DFT results

| Crystal | Symmetry | Case | Functional | Remark | Combined contribution of all magnesium atoms to the net spin magnetisation [electrons] | Combined contribution of all nitrogen atoms to the net spin magnetisation [electrons] | Combined contribution of all oxygen atoms to the net spin magnetisation [electrons] |
|---|---|---|---|---|---|---|---|
| MgO | Fm-3m | N on O's site next to N on O's site, charge +1, spin 1/2, about D2h symmetry | PBEsol on HSE06 geometries | this charge is never the stable one | 0.12 | 0.81 | 0.07 |